Simulation summary

reaction Ru(acac)2(CO)2* → Ru(CH3C(O)CHC(CH2)O)(acac)(CO)2* + H* on Ru(10-15), acac: acetylacetonate | RPBE//rev-vdW-DF2 (remark: the reactant is unbound in this method, so this means little) | E$_{a}$ from the adsorbed reactant: 0.51 eV
the reaction N2H4* → 2 NH2* on Mo(110) precovered with 7.1 F per nm², 1.12 nm² cell | optB88-vdW//rev-vdW-DF2 (remark: the same calculation in rev-vdW-DF2 missed its lab check on clean surfaces' barriers; the layer rearranges into a higher form than its reference, and a lower one may exist) | E$_{a}$ from the adsorbed reactant: 0.45 eV | activation barrier for the back reaction starting from separately adsorbed products: 2.53 eV | transition-state energy relative to that on the clean surface, both referenced to the gas phase: 0.10 eV
CHC(C)O(ads) → CCO(ads) + CH(ads) on Rh(211) | r2SCAN+rVV10//rev-vdW-DF2 (remark: the same calculation in rev-vdW-DF2 missed its lab check; the slab's lower magnetic state isn't used) | E$_{a}$ from the adsorbed reactant: 0.96 eV